DFT results

Crystal, Symmetry, Case, Method, Remark, H binding energy (one added atom) [eV], Effective volume of one added hydrogen atom [Å³]
PrMg5, P6/mmm, H interstitial, revTPSS, in a cell of 12 atoms, 0.34, -1.3